First-principles data

GGA-PBEsol gives Nb-site Ar impurity at the screw dislocation (b = 1/2⟨111⟩) in Nb (#229) (1/2⟨111⟩ dislocation, line along ⟨111⟩, one defect every 8.5 Å along the dislocation) a d_NN(Ar) in the bulk of 2.61 Å and a Lowdin charge of Ar, bulk of 0.49 e. r²SCAN gives interstitial Ar at the 90° Shockley partial in Si (Fd-3m) (Burgers vector 1/6⟨112⟩, line along ⟨110⟩, glide plane (111), core structure: glide set, with the single-period reconstruction, one defect per 15.4 Å of line) a nearest-neighbor distance of Ar at the dislocation core, charge state 0 of 2.73 Å, a Löwdin Q(Ar), core site, charge state 0 of 0.23 e, a distance from the dislocation core center to the most stable site, q = 0 of 1.2 Å and a Voronoi excess volume, before segregation, of its most favourable core site at charge 0 of 1.8 %. GGA-PBEsol predicts that Ar substituting for Mo at a ⟨100⟩ edge dislocation in Mo (#229) (⟨100⟩(011) slip system, dislocation line along ⟨011⟩, one defect every 8.9 Å along the dislocation) has a shortest bond length of Ar at the dislocation core of 2.55 Å, a Löwdin charge on Ar at the dislocation core of 0.30 e, a core-centre distance of the minimum-energy site of 1.4 Å and an excess Voronoi volume of its most stable site in the clean dislocation core of 23.7 %.